1. ordered Sn$_{0.25}$Si$_{0.75}$ (P$\bar{4}$m2), As replacing Sn (site 2 of 2), 1-in-6 replacement: DFT-LDA (remark: doubtful: it includes the strain energy of another functional's geometry) substitutional energy 0.04 eV